Calculated properties

reaction Rh(hfac)(CO)2* + O* → Rh(hfac)(CO)* + CO2* on Rh(211) precovered with 5.6 O per nm², 1.78 nm² cell, hfac: hexafluoroacetylacetonate | RPBE//rev-vdW-DF2 (remark: the layer rearranges into a higher form than its reference, and a lower one may exist; the barrier may be too high, as the path starts above the reactants' lowest state; the barrier may be too low, as DFT didn't follow the whole path) | activation energy E$_{a}$ (reference: reactants adsorbed separately) 2.32 eV